Computed values

crystal & space group & system & theory & remark & result \\
\hline
Gd5Au2Sb & I4/mcm & (001) surface, ending in half a plane of Sb over 2 Gd & r2SCAN & - & outward displacement of the outermost Sb atoms relative to the slab centre -0.28 angstrom \\
Ca$_2$HfSnN$_4$ (10$\bar{1}$) & P2/m & top layer CaHfN$_2$, then N, from the bulk band edges & r2SCAN & - & electron affinity 2.11 eV \\
h-boron nitride & P6$_3$/mmc & V$_{\mathrm{N}}$–Mg$_{\mathrm{B}}$ complex & HSE06 & - & (+/0) defect level above the top of the valence band 0.82 eV; (+/0) defect level below the bottom of the conduction band 4.73 eV; (0/-) defect level above the top of the valence band 4.33 eV; (0/-) defect level below the bottom of the conduction band 1.22 eV; (-/2-) defect level above the top of the valence band 5.42 eV; (-/2-) defect level below the bottom of the conduction band 0.13 eV \\
skutterudite Rh$_2$Ge$_3$Se$_3$ (11$\bar{2}$0) & - & top layer Ge, then Ge$_2$Se$_2$ & r2SCAN & - & work function 4.64 eV \\
MoSeS & P-6m2 & F on S's site & r²SCAN+rVV10 with HSE06 band edges & - & luminescence band width at 300 K for capture of an electron by the defect with charge +1 0.31 eV \\
CsNaTe & P4/nmm & H$_{\mathrm{i}}$ & DD-RSH-CAM & - & (+/-) defect level above the top of the valence band 2.05 eV; (+/-) defect level below the bottom of the conduction band 1.77 eV \\
Ba$_2$AlSn$_2$ & C2/m & Al–Sn antisite pair, charge: 0 & r2SCAN & - & close anti-site pair energy 0.16 eV \\
Ce2NCl3 & Ibam & (110) surface, ending in half a plane of Cl over Cl & r²SCAN+U & - & outward displacement of the outermost Cl atoms relative to the slab centre -0.19 angstrom \\
ordered ZnSiSb$_{0.5}$As$_{1.5}$ & C2 & V$_{\mathrm{Si}}$, in the growth environment that most promotes this defect & r²SCAN with HSE06 band edges & further charges may be stable & E$_{form}$ at the VBM (q = +2) 1.46 eV; E$_{form}$ at the VBM (q = +1) 1.46 eV; E$_{form}$ at the VBM (q = 0) 1.73 eV; E$_{form}$ at the VBM (q = -1) 2.77 eV; E$_{form}$ at the VBM (q = -2) 3.60 eV; E$_{form}$ at the VBM (q = -3) 4.83 eV \\
ordered Cd$_{0.75}$Zn$_{0.25}$Se & P$\bar{4}$3m & Se$_{\mathrm{Cd}}$, in the growth environment that most promotes this defect & r²SCAN+rVV10 with HSE06 band edges & further charges may be stable & E$_{form}$ at the VBM (q = +2) 0.84 eV; E$_{form}$ at the VBM (q = +1) 0.99 eV; E$_{form}$ at the VBM (q = 0) 1.50 eV; E$_{form}$ at the VBM (q = -1) 3.14 eV; E$_{form}$ at the VBM (q = -2) 4.61 eV \\
MgGe(PO$_4$)$_2$ (11$\bar{2}$) & C2/m & top layer 2 O, then PO$_2$, from the bulk band edges & r2SCAN & - & E$_{vac}$ − E$_{VBM}$ 8.24 eV \\
Ga$_2$Si$_2$O$_7$ & P2$_1$/c & vanadium substituting for Ga & r²SCAN with HSE06 band edges & - & number of unpaired electrons per defect of charge +2 0.00; number of unpaired electrons per defect of charge +1 1; number of unpaired electrons per defect of charge 0 2; number of unpaired electrons per defect of charge -1 3 \\